crystal; symmetry; method; result
La5O2NS4; C2/m; r2SCAN meta-GGA; "rms displacement of La along the a axis at 298 K 0.077 Å; r.m.s. amplitude of vibration of lanthanum parallel to the b axis at 298 K 0.074 Å; root-mean-square displacement of lanthanum along the c axis at 298 K 0.082 Å; rms displacement of O along the a axis at 298 K 0.091 Å; r.m.s. amplitude of vibration of oxygen parallel to the b axis at 298 K 0.087 Å; root-mean-square displacement of oxygen along the c axis at 298 K 0.088 Å"
SnMg4Ge; R-3m; r2SCAN meta-GGA; "root-mean-square displacement of magnesium along the c axis at 298 K 0.105 Å; rms displacement of Mg perpendicular to c at 298 K 0.108 Å; root-mean-square displacement of tin along the c axis at 298 K 0.088 Å; rms displacement of Sn perpendicular to c at 298 K 0.095 Å; root-mean-square displacement of germanium along the c axis at 298 K 0.090 Å; rms displacement of Ge perpendicular to c at 298 K 0.094 Å"
triclinic V2CoO6; -; r2SCAN+U; "rms displacement of Co along the a axis at 298 K 0.085 Å; r.m.s. amplitude of vibration of cobalt parallel to the b axis at 298 K 0.074 Å; root-mean-square displacement of cobalt along the c axis at 298 K 0.068 Å; rms displacement of V along the a axis at 298 K 0.071 Å; r.m.s. amplitude of vibration of vanadium parallel to the b axis at 298 K 0.065 Å; root-mean-square displacement of vanadium along the c axis at 298 K 0.069 Å"
MnTeSe4; C2/m; r2SCAN+rVV10; "rms displacement of Se along the a axis at 298 K 0.123 Å; r.m.s. amplitude of vibration of selenium parallel to the b axis at 298 K 0.104 Å; root-mean-square displacement of selenium along the c axis at 298 K 0.117 Å"
Rb6H5Cl; C2/m; r2SCAN+rVV10; "rms displacement of Cl along the a axis at 298 K 0.164 Å; r.m.s. amplitude of vibration of chlorine parallel to the b axis at 298 K 0.166 Å; root-mean-square displacement of chlorine along the c axis at 298 K 0.166 Å"
Mo9Se11; P63/m; r2SCAN meta-GGA; "root-mean-square displacement of molybdenum along the c axis at 298 K 0.080 Å; rms displacement of Mo perpendicular to c at 298 K 0.093 Å; root-mean-square displacement of selenium along the c axis at 298 K 0.094 Å; rms displacement of Se perpendicular to c at 298 K 0.107 Å"
SrMo2O12As2; P21/c; r2SCAN meta-GGA; "rms displacement of As along the a axis at 298 K 0.066 Å; r.m.s. amplitude of vibration of arsenic parallel to the b axis at 298 K 0.089 Å; root-mean-square displacement of arsenic along the c axis at 298 K 0.081 Å; rms displacement of O along the a axis at 298 K 0.106 Å; r.m.s. amplitude of vibration of oxygen parallel to the b axis at 298 K 0.106 Å; root-mean-square displacement of oxygen along the c axis at 298 K 0.109 Å"
SmMnSe2O6Cl; P-1; r2SCAN+U; "rms displacement of O along the a axis at 298 K 0.113 Å; r.m.s. amplitude of vibration of oxygen parallel to the b axis at 298 K 0.111 Å; root-mean-square displacement of oxygen along the c axis at 298 K 0.114 Å"
beta-ZnPrPO; -; r2SCAN meta-GGA; "root-mean-square displacement of oxygen along the c axis at 298 K 0.079 Å; rms displacement of O perpendicular to c at 298 K 0.081 Å"
HfZnMgO4; Imma; r2SCAN meta-GGA; "rms displacement of Mg along the a axis at 298 K 0.072 Å; r.m.s. amplitude of vibration of magnesium parallel to the b axis at 298 K 0.076 Å; root-mean-square displacement of magnesium along the c axis at 298 K 0.075 Å; rms displacement of Zn along the a axis at 298 K 0.077 Å; r.m.s. amplitude of vibration of zinc parallel to the b axis at 298 K 0.074 Å; root-mean-square displacement of zinc along the c axis at 298 K 0.076 Å"
Ba6TeSe2S3; C2/m; r2SCAN+rVV10; "rms displacement of Ba along the a axis at 298 K 0.104 Å; r.m.s. amplitude of vibration of barium parallel to the b axis at 298 K 0.102 Å; root-mean-square displacement of barium along the c axis at 298 K 0.103 Å; rms displacement of Te along the a axis at 298 K 0.103 Å; r.m.s. amplitude of vibration of tellurium parallel to the b axis at 298 K 0.103 Å; root-mean-square displacement of tellurium along the c axis at 298 K 0.100 Å"
VAg3Se2S2; Cmm2; r2SCAN+rVV10; "rms displacement of Se along the a axis at 298 K 0.148 Å; r.m.s. amplitude of vibration of selenium parallel to the b axis at 298 K 0.167 Å; root-mean-square displacement of selenium along the c axis at 298 K 0.163 Å; rms displacement of S along the a axis at 298 K 0.168 Å; r.m.s. amplitude of vibration of sulfur parallel to the b axis at 298 K 0.140 Å; root-mean-square displacement of sulfur along the c axis at 298 K 0.155 Å"
CdCl2-type CdBr2; R-3m; r2SCAN+rVV10; "root-mean-square displacement of cadmium along the c axis at 298 K 0.182 Å; rms displacement of Cd perpendicular to c at 298 K 0.124 Å; root-mean-square displacement of bromine along the c axis at 298 K 0.143 Å; rms displacement of Br perpendicular to c at 298 K 0.134 Å"
YPS4; P-1; r2SCAN+rVV10; "rms displacement of Y along the a axis at 298 K 0.105 Å; r.m.s. amplitude of vibration of yttrium parallel to the b axis at 298 K 0.120 Å; root-mean-square displacement of yttrium along the c axis at 298 K 0.142 Å; rms displacement of P along the a axis at 298 K 0.106 Å; r.m.s. amplitude of vibration of phosphorus parallel to the b axis at 298 K 0.105 Å; root-mean-square displacement of phosphorus along the c axis at 298 K 0.129 Å"
ZrCr2S4; C2/m; r2SCAN meta-GGA; "rms displacement of Cr along the a axis at 298 K 0.078 Å; r.m.s. amplitude of vibration of chromium parallel to the b axis at 298 K 0.079 Å; root-mean-square displacement of chromium along the c axis at 298 K 0.077 Å; rms displacement of Zr along the a axis at 298 K 0.070 Å; r.m.s. amplitude of vibration of zirconium parallel to the b axis at 298 K 0.079 Å; root-mean-square displacement of zirconium along the c axis at 298 K 0.081 Å"
Sr2Sb2O7 weberite; -; r2SCAN meta-GGA; "rms displacement of Sr along the a axis at 298 K 0.072 Å; r.m.s. amplitude of vibration of strontium parallel to the b axis at 298 K 0.084 Å; root-mean-square displacement of strontium along the c axis at 298 K 0.102 Å; rms displacement of Sb along the a axis at 298 K 0.051 Å; r.m.s. amplitude of vibration of antimony parallel to the b axis at 298 K 0.052 Å; root-mean-square displacement of antimony along the c axis at 298 K 0.053 Å"
YBiP2O8; I-4m2; r2SCAN meta-GGA; "root-mean-square displacement of yttrium along the c axis at 298 K 0.058 Å; rms displacement of Y perpendicular to c at 298 K 0.075 Å; root-mean-square displacement of bismuth along the c axis at 298 K 0.061 Å; rms displacement of Bi perpendicular to c at 298 K 0.077 Å; root-mean-square displacement of phosphorus along the c axis at 298 K 0.052 Å; rms displacement of P perpendicular to c at 298 K 0.071 Å"
TiAgTeO6; C2/c; r2SCAN meta-GGA; "rms displacement of Ag along the a axis at 298 K 0.080 Å; r.m.s. amplitude of vibration of silver parallel to the b axis at 298 K 0.095 Å; root-mean-square displacement of silver along the c axis at 298 K 0.082 Å; rms displacement of Ti along the a axis at 298 K 0.072 Å; r.m.s. amplitude of vibration of titanium parallel to the b axis at 298 K 0.073 Å; root-mean-square displacement of titanium along the c axis at 298 K 0.102 Å"
SnMg2SiN4; I-42m; r2SCAN meta-GGA; "root-mean-square displacement of nitrogen along the c axis at 298 K 0.065 Å; rms displacement of N perpendicular to c at 298 K 0.067 Å"
Sr3BaO4; Cmmm; r2SCAN meta-GGA; "rms displacement of O along the a axis at 298 K 0.095 Å; r.m.s. amplitude of vibration of oxygen parallel to the b axis at 298 K 0.097 Å; root-mean-square displacement of oxygen along the c axis at 298 K 0.095 Å"
melilite-type Be2Ho2SiO7; -; r2SCAN meta-GGA; "root-mean-square displacement of oxygen along the c axis at 298 K 0.068 Å; rms displacement of O perpendicular to c at 298 K 0.073 Å"
MoVFeO7; P-1; r2SCAN+U; "rms displacement of Fe along the a axis at 298 K 0.079 Å; r.m.s. amplitude of vibration of iron parallel to the b axis at 298 K 0.084 Å; root-mean-square displacement of iron along the c axis at 298 K 0.090 Å; rms displacement of V along the a axis at 298 K 0.080 Å; r.m.s. amplitude of vibration of vanadium parallel to the b axis at 298 K 0.078 Å; root-mean-square displacement of vanadium along the c axis at 298 K 0.076 Å"
PdMnSr2O6; R-3; r2SCAN+U; "root-mean-square displacement of oxygen along the c axis at 298 K 0.106 Å; rms displacement of O perpendicular to c at 298 K 0.088 Å"
MnNiO2F2; P2/c; r2SCAN+U; "rms displacement of Ni along the a axis at 298 K 0.066 Å; r.m.s. amplitude of vibration of nickel parallel to the b axis at 298 K 0.065 Å; root-mean-square displacement of nickel along the c axis at 298 K 0.064 Å; rms displacement of Mn along the a axis at 298 K 0.060 Å; r.m.s. amplitude of vibration of manganese parallel to the b axis at 298 K 0.058 Å; root-mean-square displacement of manganese along the c axis at 298 K 0.053 Å"
CeH2CP2O6; C2/m; r2SCAN+U; "rms displacement of Ce along the a axis at 298 K 0.082 Å; r.m.s. amplitude of vibration of cerium parallel to the b axis at 298 K 0.075 Å; root-mean-square displacement of cerium along the c axis at 298 K 0.077 Å; rms displacement of H along the a axis at 298 K 0.184 Å; r.m.s. amplitude of vibration of hydrogen parallel to the b axis at 298 K 0.152 Å; root-mean-square displacement of hydrogen along the c axis at 298 K 0.166 Å"
HgAg2GeTe4; I-4; r2SCAN+rVV10; "root-mean-square displacement of silver along the c axis at 298 K 0.189 Å; rms displacement of Ag perpendicular to c at 298 K 0.202 Å; root-mean-square displacement of mercury along the c axis at 298 K 0.189 Å; rms displacement of Hg perpendicular to c at 298 K 0.209 Å; root-mean-square displacement of germanium along the c axis at 298 K 0.119 Å; rms displacement of Ge perpendicular to c at 298 K 0.125 Å"
AuNa2KO2; Pnnm; r2SCAN meta-GGA; "rms displacement of K along the a axis at 298 K 0.130 Å; r.m.s. amplitude of vibration of potassium parallel to the b axis at 298 K 0.171 Å; root-mean-square displacement of potassium along the c axis at 298 K 0.119 Å; rms displacement of Na along the a axis at 298 K 0.138 Å; r.m.s. amplitude of vibration of sodium parallel to the b axis at 298 K 0.144 Å; root-mean-square displacement of sodium along the c axis at 298 K 0.118 Å"
CrLaSbO6; Cc; r2SCAN+U; "rms displacement of Sb along the a axis at 298 K 0.062 Å; r.m.s. amplitude of vibration of antimony parallel to the b axis at 298 K 0.063 Å; root-mean-square displacement of antimony along the c axis at 298 K 0.074 Å; rms displacement of O along the a axis at 298 K 0.088 Å; r.m.s. amplitude of vibration of oxygen parallel to the b axis at 298 K 0.089 Å; root-mean-square displacement of oxygen along the c axis at 298 K 0.091 Å"
AlLi5S4; P21/m; r2SCAN meta-GGA; "rms displacement of Li along the a axis at 298 K 0.161 Å; r.m.s. amplitude of vibration of lithium parallel to the b axis at 298 K 0.166 Å; root-mean-square displacement of lithium along the c axis at 298 K 0.162 Å; rms displacement of Al along the a axis at 298 K 0.096 Å; r.m.s. amplitude of vibration of aluminum parallel to the b axis at 298 K 0.104 Å; root-mean-square displacement of aluminum along the c axis at 298 K 0.107 Å"
Co3ZnF8; C222; r2SCAN+U; "rms displacement of F along the a axis at 298 K 0.119 Å; r.m.s. amplitude of vibration of fluorine parallel to the b axis at 298 K 0.109 Å; root-mean-square displacement of fluorine along the c axis at 298 K 0.111 Å"
güggenite (MgCu2O3); -; r2SCAN meta-GGA; "rms displacement of Cu along the a axis at 298 K 0.062 Å; r.m.s. amplitude of vibration of copper parallel to the b axis at 298 K 0.073 Å; root-mean-square displacement of copper along the c axis at 298 K 0.089 Å; rms displacement of Mg along the a axis at 298 K 0.064 Å; r.m.s. amplitude of vibration of magnesium parallel to the b axis at 298 K 0.081 Å; root-mean-square displacement of magnesium along the c axis at 298 K 0.077 Å"
WZn2MgO6; R3; r2SCAN meta-GGA; "root-mean-square displacement of oxygen along the c axis at 298 K 0.086 Å; rms displacement of O perpendicular to c at 298 K 0.077 Å"